[optB88-vdW//rev-vdW-DF2] the reaction 5 Ti(C6H6)2(g) + 9 SiH2Cl2(g) → Ti5Si3(s) + 10 C6H6(g) + 6 SiHCl3(g) + 6 H2(g) (remark: this method missed its lab check, putting depositions too far uphill): electronic contribution to the reaction energy = -6.25 eV, ΔG_rxn (200 °C, each gas at 1 bar) = -10.70 eV, ΔG_rxn (300 °C, each gas at 1 bar) = -11.59 eV, ΔG_rxn (400 °C, each gas at 1 bar) = -12.49 eV
[RPBE//r²SCAN+rVV10] β-Si3N4(10-10) terminated by 4.5 NH2 and 4.5 NH per nm², after substitution of 0.8 NH2 per nm² by Cl, 1.32 nm² supercell: shift of the vacuum level from the unmodified surface, relative to the potential deep in the slab = 0.32 eV
[HSE06 ΔSCF on r²SCAN+rVV10 geometries] bare wurtzite ZnO(10-10), surface Zn atom (bonded to 3 O, and to Cl of the adsorbate; level with the adsorbate-free surface's top heavy atom; one of 2 alike) beside intact adsorbed HfCl4, coverage 0.75 per nm² (remark: its lab check passed, but had no case like this; its calibration, in a metal, may not carry over): BE(Zn 2p3/2) relative to E_vac of the surface prior to adsorption (single-line experimental calibration) = 1026.52 eV
[r²SCAN ΔSCF on r²SCAN+rVV10 geometries] amine-functionalized monoclinic HfO2(001) bearing 3.8 bridging NH2 and 3.8 bridging OH groups per square nanometer, surface Hf atom (bonded to 6 O, and to F of the adsorbate; 1.6 Å below the adsorbate-free surface's top heavy atom) beside reacted F2 (split into F (on N) and F (on Hf)), surface concentration Γ = 0.95 nm⁻² (remark: its lab check passed, but had no case like this; the surface is metastable, as it has a lower form; other products may be lower; less sure for a transition metal in a compound): Hf 4f7/2 relative binding energy (substrate line set to zero) = 0.22 eV, ΔBE_initial(Hf 4f7/2) vs. substrate peak = 0.02 eV, final-state contribution to the Hf 4f7/2 core-level shift relative to the substrate peak = 0.20 eV
[r²SCAN+rVV10] interstitial C at the coincidence interface of Si-terminated CoSi2(111) with two sheets of graphene, one solute per 1.10 nm² of interface, 3:7 surface-cell match, rotation angle 10.9°, graphene under 0.1% and 0.1% in-plane strain (remark: not checked against measurements; an idealized interface, with no sites tried inside the graphene; it's nearly two separate defects in one place): segregation energy from its most stable form, which pushes one Co off its site into an interstice, in bulk CoSi2 (negative if bound) (most stable site) = -0.94 eV
[r²SCAN+rVV10//rev-vdW-DF2] Ni(Me-amd) adsorbed on Al-terminated Ni2Al3(10-11), Me-amd: N,N'-dimethylacetamidinate (remark: the same calculation in rev-vdW-DF2 missed its lab check): formation energy referenced to solid Ni and gas-phase CH4, NH3 and H2 = 2.63 eV
[ωB97M-V with measured sublimation enthalpies] reaction 2 MoO2F2(g) + 3/2 CH3CH2I(g) → Mo(s) + MoOF4(g) + 3 CO(g) + 3 H2(g) + 3/2 HI(g) (remark: this method missed its lab check): ΔH_r at 298 K = 2.90 eV
[r²SCAN+rVV10] In0.5Ga0.5As(110) (clean surface), etch step COF2(g) → COF (on 1 As) + F (on 1 In) (COF2 breaking its C-F bond), cell area 1.46 nm² (remark: the alloy is an ordered stand-in): ΔZPE_rxn (separated reactants → product) = -0.03 eV
[DFT-HSE06] near-interface Ge dangling-bond defect in GeO2/Ge(001) (three Ge neighbors) after substitution of B for the undercoordinated atom, d_int = 0.8 Å (in Ge, from interface #1) (remark: one site in one model; this method missed its lab check): isotropic hyperfine coupling constant A_iso of the 11B nucleus with the most spin density, charge state -1 = 60.7 MHz
[DFT-r2SCAN] hexagonal La2O3, C replacing La, total magnetic moment 2 μB for q = -3 and 1 μB for q = -4 (remark: the same atoms are lower as another defect; such values missed their lab check): reorganization energy in charge state -3, from the optimized geometry of charge state -4 = 0.96 eV, Huang–Rhys factor in charge state -3, starting from the geometry of charge state -4 = 34, ħω_eff, charge state q = -3, along the -3/-4 configuration coordinate = 22 meV, reorganization energy in charge state -4, from the optimized geometry of charge state -3 = 0.93 eV, Huang–Rhys factor in charge state -4, starting from the geometry of charge state -3 = 30, ħω_eff, charge state q = -4, along the -3/-4 configuration coordinate = 25 meV
[DFT-HSE06] hexagonal BN, B vacancy defect, N↑ − N↓ equivalent to 1 μB at q = -2 and 0 μB at q = -3, higher-lying local minimum at q = -3 (remark: an unsure charge correction): mass-weighted displacement ΔQ between charge states -2 and -3 = 2.17 amu^½ Å, largest single-atom relaxation between charge states -2 and -3 = 0.35 Å
[r²SCAN+rVV10] bilayer of GaSe-type GaInS2 (S-Ga-In-S from the bottom) on GaSe-type GaInS2 (S-In-Ga-S from the bottom) with its upper layer shifted 7/12 of the cell's long diagonal from AbbA AccA stacking, sites lettered from the bottom, anions in capitals, AbbA BaaB is at 1/3 (remark: not checked against measurements): energy difference from the AbbA BaaB stacking = 11.04 meV per unit cell, vertical separation between the closest atomic planes of neighboring layers = 3.185 Å